Simulation summary

An N atom (in CH5GaN; bonded to 2 H and Ga; accepting 2 H bonds from N, donating an H bond to N) of the adsorbed product of the step N-GaMe2* + NH3 → N-GaMe(NH2)* + CH4 (earlier: GaMe3 binds at N-H and loses Me as CH4) on (0001) surface of β-Si₃N₄ with NH₂ and NH coverages of 6.0 and 6.0 nm⁻² (coverage 0.67 per nm²) was studied in r2SCAN on r2SCAN+rVV10 geometries (remark: the product may have lower forms), where its Q_Bader of N (ground state) equals -1.43 e, its Bader atomic charge q(N) in the core-hole final state, hole charge counted equals -1.29 e and its ΔN_Bader of the adsorbate (core-hole state minus ground state, overestimates charge transfer) equals 0.26.
hexagonal layered AlN with the atomic layers fixed flat (clamped to the wurtzite phase's (0001) plane at -1% biaxial strain) was studied in r2SCAN+rVV10, where its mean net Bader charge of Al equals 2.53 e and its mean net Bader charge of N equals -2.53 e.
An O atom (bonded to 1 In and 2 Ga; 3.05 Å from the defect) (the lower in coupling of 2 such) at an O vacancy (charge +2; the missing O was bonded to 1 In and 2 Ga; nearest metals In at 2.1 Å, Ga at 2.2 Å, Ga at 2.3 Å, Ga at 2.7 Å and Ga at 3.2 Å) in amorphous ternary oxide containing indium and gallium in a mole ratio of 1 to 1 was studied in LAK on r2SCAN geometries (remark: such values missed their lab check; a learned potential made the glass; includes a lasting rearrangement of the glass), where its ¹⁷O C_Q equals 4.41 MHz.
A Ga atom (bonded to 4 O; to 5 O without the defect; 3.85 Å from the defect) at an O vacancy (charge +2; the missing O was bonded to 1 In and 2 Ga; nearest metals Ga at 2.2 Å, In at 2.5 Å, Ga at 2.7 Å, Ga at 3.2 Å and In at 3.7 Å) in melt-quenched amorphous InGaZnO₄ (quench rate 3 K/ps) was studied in HSE06 on r2SCAN geometries (remark: such values missed their lab check; a learned potential made the glass; includes a lasting rearrangement of the glass), where its nuclear quadrupole coupling constant C_Q of ⁷¹Ga equals -16.3 MHz.
a substitutional S impurity at a lattice site 4.1 Å beneath the (111) surface of Cu was studied in rev-vdW-DF2, where its height of the sulfur atom over the uppermost atoms of the pristine surface equals -4.21 Å, its S off-centering distance equals 0.06 Å, its distance between S and the closest Cu atom equals 2.53 Å, its Bader effective charge of S equals -0.63 e and its max. host atom displacement equals 0.03 Å.
Within DFT-HSE06, an O atom (bonded to 2 Si at 1.58 to 1.62 Å with an angle of 137°; 0.8 Å into the amorphous SiO2 from the interface) in a stack of bilayer of a-Al₂O₃ on top of a-SiO₂ (remark: one small model of the interface) is found to have a q_IAO(O) in the ground state of -0.88 e.
Within DFT-PBEsol, wurtzite Al0.67Sc0.33N with Y on 8.33% of the cation sites ((0001) film at +1% biaxial strain, one quasi-random Al28Sc16Y4N48 cell) (remark: the same calculation in r2SCAN+rVV10 missed its lab check) is found to have an electromechanical coupling coefficient k_t² of 32.0 %.
A C atom (bonded to 3 H and N; C-N 1.45 Å; one of 3 alike) of intact adsorbed Hf(NEtMe)4 on dehydrated amorphous SiO₂ surface exposing strained silicon atoms and bearing 1.4 free OH groups per square nanometer (coverage 0.69 per nm²) was studied in HSE06 ΔSCF on r2SCAN+rVV10 geometries (remark: its lab check passed, but had no case like this; one small patch, and a learned potential made the glass; the surface is metastable, as it has a lower form; at best metastable, as a reacted form is lower), where its binding energy E_b of the carbon 1s level with respect to the vacuum level of the surface without adsorbates (calibrated to one measured line) equals 291.13 eV.
the gas-phase reaction AlMeF2 → AlF2 + Me was studied in ωB97M(2)//PBE0-D3(BJ) (remark: not checked against measurements), where its bond dissociation enthalpy at 298 K equals 355.4 kJ mol⁻¹.
Within ωB97M-V//ωB97X-D3(BJ), MoO₂Cl₂⁻(g) → MoOCl₂(g) + O⁻(g) (remark: not checked against measurements; unsure, as CCSD(T) disagrees) is found to have an energy of dissociation at 0 K of 7.06 eV.
Within DFT-r2SCAN, an O atom (neighbours Ga at 1.84 Å (which has 3 O), In at 2.10 Å (6 O), In at 2.11 Å (5 O); 3.34 Å from the defect) at an O vacancy (charge +1; the missing O was bonded to 2 In and 2 Ga; nearest metals Ga at 1.8 Å, In at 2.5 Å, Ga at 2.6 Å, In at 2.8 Å and Ga at 3.4 Å) in amorphous ternary oxide containing indium and gallium in a mole ratio of 2 to 1 (remark: a learned potential made the glass; it may ionize in a larger cell; this form is never the stable one in HSE06) is found to have a s-projected atomic spin population (PAW sphere) of 0.005 electrons and a p component of the local spin magnetization in the PAW sphere of 0.027 electrons.
the reaction CH3OH* → CH2OH* + H* on Si-terminated hexagonal MoSi2(10-11) was studied in r2SCAN+rVV10//rev-vdW-DF2 (remark: not checked against measurements; the surface itself rearranges), where its energy of reaction with all species adsorbed separately equals -0.39 eV.
polar orthorhombic (space group No. 29) HfO₂ with Ce on 12.5% of cation sites, the dopants arranged to fill adjacent cation planes normal to c in turn (stress-free, Hf28Ce4O64 cell, uniform polarization reversal through the tetragonal structure) was studied in DFT-r2SCAN (remark: not checked against measurements), where its ferroelectric switching barrier equals 53.1 meV per formula unit, its energy difference between the reversed and initial states at fixed dopant positions equals 0.0 meV per formula unit and its spontaneous polarisation along c, taken as half the switched charge equals 46.5 μC/cm2.
Within DFT-HSE06, hexagonal wurtzite ZnS (stress-free) (remark: not checked against measurements) is found to have an electromechanical coupling coefficient k_t² of 0.2 %.
a cluster of 3 iridium atoms on a (0001)-oriented 4H-SiC substrate passivated with one H per uppermost Si atom (lowest form found, including any reaction with the surface) was studied in rev-vdW-DF2 (remark: the same calculation in r2SCAN+rVV10 missed its lab check; it reacts with the surface, and a lower structure may well be missing), where its −E_form per atom of the adsorbed cluster, relative to isolated adatoms (positive = stable) equals 0.85 eV, its per-atom energy with the bulk metal as zero equals 1.98 eV and its average energy per atom needed to remove all atoms of the cluster from the surface to vacuum as free atoms equals 5.73 eV.
Within RPBE + transition-state theory with r2SCAN vibrations, the V_{Si} defect in calcium disilicide (R-3m) (remark: the same calculation in r2SCAN missed its lab check on diffusion in compounds; a lower path may exist; an unusually large prefactor, for which the harmonic approximation is untested) is found to have a base-10 logarithm of the c-axis defect diffusivity in cm²/s at 300 °C of -38.1.
Within LDA + Landauer transport, manganese on the Ru sublattice at the Σ3 (111)[1-10] symmetric tilt grain boundary in RuAl with the CsCl structure (1.62 solute atoms per nm²) (remark: the same calculation in r2SCAN missed its lab check on pure metals' clean boundaries; what a magnetic solute adds depends strongly on the functional; may not be converged) is found to have an excess specific resistance relative to the clean boundary of 0.020 fΩ m², an area-specific resistance of 1.50 fΩ m², an electron reflection coefficient R (mean) of 67.6 % and an area-normalized Landauer conductance of 0.4498 ×10¹⁵ S/m².
Within DD-r2SCAN, the C_{O}-F_{O} complex in baddeleyite-type hafnia (in its lowest form at each charge) (remark: its two charges lie on unlike sites or axes; not checked against measurements) is found to have a (+2/−1) CTL above the VBM of 3.22 eV, a pressure dependence of the (+2/-1) level above E_V, d(E_T − E_V)/dP of 15 meV/GPa and a linear pressure coefficient of E_CBM − ε(+2/-1) of -7 meV/GPa.
interstitial hydrogen in amorphous indium gallium zinc oxide (In:Ga:Zn = 1:3:6) (154-atom sample no. 7) was studied in DFT-r2SCAN (remark: a learned potential made the glass; the activation energy is too high, to judge by measurements), where its long-range E_m from the lowest-energy site in the +1 charge state equals 1.12 eV.
the gas-phase formation of MoHBr₃ and SiH₃SiH₂Br from MoBr₄ and Si₂H₆ via ligand exchange was studied in CCSD(T)//ωB97X-D3(BJ) (remark: not checked against measurements), where its Δ_rH(298 K) equals 33.6 kJ mol⁻¹.
the Sn_2 cluster on Ru(0001) with a 1/4 ML (2×2) O overlayer in hcp hollow sites (unreacted with the surface) was studied in DFT-PBEsol (remark: the same calculation in r2SCAN+rVV10 missed its lab check), where its energy of the heaped or upright form less the flat-lying form equals 2.59 eV.
Within ωB97M-V//ωB97X-D3(BJ), the silyl-transfer reaction Nb(CH₃)₃Cl₂ + SiH₄ → Nb(SiH₃)(CH₃)₂Cl₂ + CH₄ in the gas phase (remark: not checked against measurements) is found to have a Δ_rH(298 K) of -19.4 kJ mol⁻¹, a reaction Gibbs energy Δ_rG at 100 °C and 1 bar of -16.5 kJ mol⁻¹, a reaction Gibbs energy Δ_rG at 200 °C and 1 bar of -16.5 kJ mol⁻¹, a reaction Gibbs energy Δ_rG at 300 °C and 1 bar of -16.5 kJ mol⁻¹ and a reaction Gibbs energy Δ_rG at 400 °C and 1 bar of -16.6 kJ mol⁻¹.
Within r2SCAN+rVV10, an N atom (bonded to 2 C and Sn, and to Si of the surface) of intact adsorbed Sn(NMe2)4 on bare Si(100), with buckled dimers (p(2×2)) (coverage 0.85 per nm²) (remark: at best metastable, as a reacted form is lower) is found to have a r(N-C) of 1.50 Å, a r(N-Sn) of 2.29 Å, a N–Si bond length to the surface of 1.93 Å and a z coordinate relative to the highest non-hydrogen atom of the slab without adsorbate of 1.7 Å.
Within HSE06 on r2SCAN+rVV10 geometries, a free-standing (110) film of 6 cation layers cut from tetragonal (P42/nmc) ZrO2 (indexed on a 3.6 × 3.6 × 5.2 Å cell, 2×1 cell, bare, held to its symmetry) (remark: not checked against measurements; keeps its phase only while its symmetry is held; the k-mesh can miss a band edge) is found to have an energy from the valence band maximum to the vacuum level (average of both surfaces) of 8.73 eV, a mean electron affinity of the two faces of 3.69 eV and a calculated electronic band gap (counting any surface states) of 5.04 eV.
Within PBEsol on HSE06 geometries, a Si dangling bond (backed by three Si) (charge -1; 0.2 Å into the Si from the Si/SiO2 interface at the channel's lower face; nearest its centre are Si at 0.0 Å, Si at 2.4 Å and Si at 2.4 Å) in a stack of film of HfO₂ on nitrided-SiO₂/Si(001) (remark: atoms' shifts narrowly missed their lab check; one small model of the interface) is found to have a defect-induced initial-state Si 2p core-level shift for one atom 0.0 Å from the defect center of -0.96 eV, a mean initial-state Si 2p core-level shift (CLS) in binding energy due to the defect for 3 atoms at 2.4 Å from its centre of -0.44 eV, a defect-induced O 1s core-level binding energy shift (initial-state approximation, mean of 2 atoms at 3.3 Å from the defect centre, lower-valued of 2 groups there) of -0.24 eV, an initial-state ΔBE(O 1s) due to the defect (single atom, higher ΔBE of 2 site types 3.3 Å from defect center) of -0.20 eV, a defect-induced initial-state Si 2p core-level shift for one atom 3.4 Å from the defect center of -0.16 eV and a defect-induced initial-state O 1s core-level shift for one atom 3.4 Å from the defect center of -0.42 eV.
Within ωB97M-V/C-PCM//B3LYP-D4, the aqueous oxidation of the Si-H bond of Si(OSiH3)3-H (a cluster model of silicon's native oxide) by H2O2 with HCl (3 further explicit waters, etchant at 1 mol/L, its parts already together, multistep oxidation) (remark: this method missed its lab check) is found to have a reactant-complex free energy at 25 °C, referenced to the free reactants of 36.0 kJ mol⁻¹, a Gibbs free energy of the intermediate (adduct) relative to the separated reactants at 25 °C of 91.0 kJ mol⁻¹, a ΔG(TS2) vs. separated reactants (H–O forming, Si–H and O–O breaking, 25 °C) of 128.6 kJ mol⁻¹ and a ΔG_PC relative to isolated reactants (T = 25 °C) of -433.9 kJ mol⁻¹.
A surface O atom (bonded to 2 Al, and to O of the adsorbate; level with the adsorbate-free surface's top heavy atom) beside adsorbed atomic O on clean a-Al₂O₃ slab (coverage 0.90 per nm²) was studied in r2SCAN+rVV10 (remark: one small patch, and a learned potential made the glass), where its smallest bond length d(O–Al) equals 1.80 Å, its maximum bond distance r_max(O–Al) equals 1.87 Å and its bond distance r(O–O) to the adsorbate equals 1.55 Å.
Within DFT-r2SCAN, interstitial H in amorphous In-Ga-Zn oxide (In:Ga:Zn = 2:2:1) (mean over O sites bonded to 4 In) (remark: a learned potential made the glass; not checked against measurements) is found to have an energy relative to the average O site, charge +1 of 0.22 eV.
Within DFT-r2SCAN, an In atom (bonded to 5 O; 3.11 Å from the defect) at interstitial H (charge -1; as a hydroxyl; nearest metals Zn at 2.6 Å, In at 2.8 Å, In at 2.9 Å, In at 3.1 Å and In at 3.1 Å) in amorphous phase of In-Ga-Zn-O with 5:1:3 cation stoichiometry (remark: not checked against measurements; a learned potential made the glass; metals trap two of the electrons, and in HSE06 such forms are almost never as stable as charge +1; includes a lasting rearrangement of the glass; without the cell's charged background, about 0.2 eV higher per unit of positive charge; with the core hole its sign may differ) is found to have an In 1s binding energy shift without final-state effects, relative to the In average in the defect-free film of -0.03 eV and an initial-state In 1s core-level shift (CLS) from the same atom's binding energy in the pristine structure of 0.09 eV.
Al(CH₃CH(CH₂)CH₃)Cl₂(ads) on Al₃Ti(110) with outermost Al layer was studied in detailed balance with unit sticking on r2SCAN+rVV10//rev-vdW-DF2 (remark: the same calculation in rev-vdW-DF2 missed its lab check on binding energies), where its log10 of the rate constant for desorption in s⁻¹ at 200 °C equals -2.6, its log10 of the rate constant for desorption in s⁻¹ at 300 °C equals 0.9 and its log10 of the rate constant for desorption in s⁻¹ at 400 °C equals 3.4.
Within HSE06 on r2SCAN+rVV10 geometries, an unsupported 8-cation-layer Hf₀.₅Zr₀.₅O₂ (100) slab cleaved from the tetragonal P42/nmc phase (indexed on a 3.6 × 3.6 × 5.2 Å cell, Hf and Zr in alternate planes, at +3% biaxial strain, bare) (remark: not checked against measurements) is found to have a bulk energy difference ΔE (equally strained parent crystal minus unstrained monoclinic P21/c) of 156.9 meV per cation.
rock-salt AlN doped with 4.17 at.% Dy (cation basis) (stress-free, one quasi-random Al46Dy2N48 cell) was studied in DFT (LDA) (remark: not checked against measurements), where its lattice parameter a equals 4.062 Å.